Formula, Space group, Theory, Bader partial charge averaged over Y sites [e], Bader partial charge averaged over In sites [e], Bader partial charge averaged over N sites [e]
Y2InN, Cmcm, DFT-r2SCAN, 1.55, -1.05, -2.05